Computed values

trigonal Fe₂CuNa₃O₆ in P-3m1 was studied in r2SCAN+U (remark: the magnetic order is undecided), where its max. atomic moment equals 4.02 μB, its spontaneous magnetization equals 0.00 T and its energy change from FM to the most stable non-FM ordering equals -2 meV per magnetic atom.